* gaseous Sn(OH)4, name: tetrahydroxotin: binary-encounter-Bethe (BEB) theory on Hartree-Fock orbitals with an ωB97M-V threshold (remark: not checked against measurements) Maxwellian-averaged ionization rate coefficient at an electron temperature of 2 eV 6.5e-17 m³/s, Maxwellian-averaged ionization rate coefficient at an electron temperature of 3 eV 8.2e-16 m³/s, Maxwellian-averaged ionization rate coefficient at an electron temperature of 5 eV 7.5e-15 m³/s, Maxwellian-averaged ionization rate coefficient at an electron temperature of 10 eV 5.1e-14 m³/s
* gaseous GaCl2(NC4H8), name: dichloro(pyrrolidino)gallium: binary-encounter-Bethe (BEB) theory on Hartree-Fock orbitals with an ωB97M-V threshold (remark: not checked against measurements) Maxwellian-averaged ionization rate coefficient at an electron temperature of 2 eV 4.1e-16 m³/s, Maxwellian-averaged ionization rate coefficient at an electron temperature of 3 eV 3.4e-15 m³/s, Maxwellian-averaged ionization rate coefficient at an electron temperature of 5 eV 2.4e-14 m³/s, Maxwellian-averaged ionization rate coefficient at an electron temperature of 10 eV 1.3e-13 m³/s
* gaseous RuH(PF3)2, name: hydridobis(trifluorophosphine)ruthenium: binary-encounter-Bethe (BEB) theory on Hartree-Fock orbitals with an ωB97M-V threshold (remark: not checked against measurements; Hartree-Fock's electronic state may differ from DFT's) Maxwellian-averaged ionization rate coefficient at an electron temperature of 2 eV 3.3e-16 m³/s, Maxwellian-averaged ionization rate coefficient at an electron temperature of 3 eV 2.3e-15 m³/s, Maxwellian-averaged ionization rate coefficient at an electron temperature of 5 eV 1.4e-14 m³/s, Maxwellian-averaged ionization rate coefficient at an electron temperature of 10 eV 8.2e-14 m³/s
* gaseous Nb(NtBu)Br3, name: tribromo(tert-butylimido)niobium: binary-encounter-Bethe (BEB) theory on Hartree-Fock orbitals with an ωB97M-V threshold (remark: not checked against measurements; Hartree-Fock's electronic state may differ from DFT's) Maxwellian-averaged ionization rate coefficient at an electron temperature of 2 eV 6e-16 m³/s, Maxwellian-averaged ionization rate coefficient at an electron temperature of 3 eV 5.3e-15 m³/s, Maxwellian-averaged ionization rate coefficient at an electron temperature of 5 eV 3.6e-14 m³/s, Maxwellian-averaged ionization rate coefficient at an electron temperature of 10 eV 1.9e-13 m³/s
* gaseous ZrCp(OH), name: (cyclopentadienyl)(hydroxo)zirconium: binary-encounter-Bethe (BEB) theory on Hartree-Fock orbitals with an ωB97M-V threshold (remark: not checked against measurements; Hartree-Fock's electronic state may differ from DFT's) Maxwellian-averaged ionization rate coefficient at an electron temperature of 2 eV 2.3e-15 m³/s, Maxwellian-averaged ionization rate coefficient at an electron temperature of 3 eV 9.9e-15 m³/s, Maxwellian-averaged ionization rate coefficient at an electron temperature of 5 eV 4e-14 m³/s, Maxwellian-averaged ionization rate coefficient at an electron temperature of 10 eV 1.5e-13 m³/s
* gaseous Co(CO)2(NO)(NCMe), name: (acetonitrile)dicarbonyl(nitrosyl)cobalt: binary-encounter-Bethe (BEB) theory on Hartree-Fock orbitals with an ωB97M-V threshold (remark: not checked against measurements; its ionization threshold is unsure; Hartree-Fock's electronic state may differ from DFT's; spin-contaminated) Maxwellian-averaged ionization rate coefficient at an electron temperature of 2 eV 4.1e-16 m³/s, Maxwellian-averaged ionization rate coefficient at an electron temperature of 3 eV 2.5e-15 m³/s, Maxwellian-averaged ionization rate coefficient at an electron temperature of 5 eV 1.5e-14 m³/s, Maxwellian-averaged ionization rate coefficient at an electron temperature of 10 eV 8.4e-14 m³/s
* gaseous WS3, name: tungsten trisulfide: binary-encounter-Bethe (BEB) theory on Hartree-Fock orbitals with an ωB97M-V threshold (remark: not checked against measurements; Hartree-Fock's electronic state may differ from DFT's) Maxwellian-averaged ionization rate coefficient at an electron temperature of 2 eV 6.8e-16 m³/s, Maxwellian-averaged ionization rate coefficient at an electron temperature of 3 eV 5e-15 m³/s, Maxwellian-averaged ionization rate coefficient at an electron temperature of 5 eV 2.9e-14 m³/s, Maxwellian-averaged ionization rate coefficient at an electron temperature of 10 eV 1.3e-13 m³/s
* gaseous SeH(OEt), name: ethoxohydridoselenium: binary-encounter-Bethe (BEB) theory on Hartree-Fock orbitals with an ωB97M-V threshold (remark: not checked against measurements) Maxwellian-averaged ionization rate coefficient at an electron temperature of 2 eV 3.4e-16 m³/s, Maxwellian-averaged ionization rate coefficient at an electron temperature of 3 eV 2.5e-15 m³/s, Maxwellian-averaged ionization rate coefficient at an electron temperature of 5 eV 1.5e-14 m³/s, Maxwellian-averaged ionization rate coefficient at an electron temperature of 10 eV 7.6e-14 m³/s